Computed values

IGZO (InGaZnO4) (P2/m), V_{In}, cations ordered, In site, first shell of 6 O with mean distance 2.19 Å, m_tot = 2 μB at q = -1 and 1 μB at q = -2 | DD-r2SCAN (remark: one charge is never the lowest (negative U); such barriers missed their lab check, and real ones can be far lower) | non-radiative electron-capture barrier by Marcus theory, starting from charge state -1 0.15 eV | hole capture barrier from Marcus theory (initial charge state -2) 0.11 eV
α-quartz SiO2 (P3221), Zr on Si's site next to a vacancy of Si, charge -1, spin 1/2, about C1 symmetry, nucleus: Si with 4 O at 1.61 to 1.62 Å, 4.15 Å from the atom with the most spin | hybrid DFT (HSE06) (remark: the isotropic part lacks core polarization) | eigenvalue of A(²⁹Si) closest to zero -0.37 MHz | ²⁹Si hyperfine parameter A_2 (principal values ordered by magnitude) -0.39 MHz | ²⁹Si principal hyperfine coupling constant of largest magnitude -1.17 MHz